Computed values

Calculations on an O atom (neighbours Zn at 1.88 Å (which has 2 O), Zn at 1.99 Å (4 O), Zn at 2.10 Å (5 O), Zn at 2.13 Å (4 O); 2.88 Å from the defect) at an O vacancy holding one H (charge 0; as H on metal; the missing O was bonded to 2 Ga and 1 Zn; nearest metals Zn at 1.6 Å, Ga at 1.9 Å, Ga at 2.1 Å, Zn at 3.1 Å and Zn at 3.5 Å) in amorphous Ga-Zn mixed oxide with a molar Ga-to-Zn ratio of 1:2 with LAK on r2SCAN geometries (remark: not checked against measurements; a learned potential made the glass; this form is never the stable one in HSE06) yield an isotropic ¹⁷O hyperfine coupling of -27.3 MHz, a principal ¹⁷O hyperfine value (smallest in size) of -16.7 MHz, a principal ¹⁷O hyperfine value (middle in size) of -16.8 MHz and a principal ¹⁷O hyperfine value (largest in size) of -48.2 MHz.